DFT results

amorphous 1:4:1 indium-gallium-zinc oxide, O atom (bonded to 1 In and 2 Ga at 1.84 to 2.19 Å), non-defective cell, melt-quench realization 8 | HSE06 on r²SCAN geometries (remark: such values missed their lab check; a learned potential made the glass) | ¹⁷O quadrupolar coupling constant C_Q 5.36 MHz
amorphous Ga2O3, O atom (bonded to 3 Ga; 3.13 Å from the defect) at an O vacancy holding one H (charge -1; as H on metal; the missing O was bonded to 3 Ga; nearest metals Ga at 1.4 Å, Ga at 1.5 Å, Ga at 2.6 Å, Ga at 2.8 Å and Ga at 3.4 Å) | r2SCAN (remark: such values missed their lab check; a learned potential made the glass; the structure isn't a minimum in HSE06; metals trap two of the electrons) | ¹⁷O quadrupolar coupling constant C_Q 5.02 MHz | EFG asymmetry parameter η 0.46
amorphous 4:1:1 indium-gallium-zinc oxide, O atom (bonded to 3 In and 1 Zn; 3.93 Å from the defect) at interstitial H (charge -1; as a hydroxyl; nearest metals Zn at 2.4 Å, In at 2.6 Å, In at 2.7 Å, In at 3.0 Å and In at 3.3 Å) | HSE06 on r²SCAN geometries (remark: such values missed their lab check; a learned potential made the glass; metals trap two of the electrons, and in HSE06 such forms are almost never as stable as charge +1; includes a lasting rearrangement of the glass) | ¹⁷O quadrupolar coupling constant C_Q 3.55 MHz
amorphous oxide of Ga and Zn in the atomic ratio 1:5, O atom (bonded to 1 Ga and 2 Zn; 2.86 Å from the defect) at an O vacancy holding one H (charge +1; as H on metal; the missing O was bonded to 1 Ga and 3 Zn; nearest metals Zn at 1.7 Å, Zn at 2.1 Å, Zn at 2.2 Å, Ga at 3.0 Å and Zn at 3.4 Å) | r2SCAN (remark: such values missed their lab check; a learned potential made the glass; the sign means little, as η is near 1) | ¹⁷O quadrupolar coupling constant C_Q 2.86 MHz | EFG asymmetry parameter η 0.90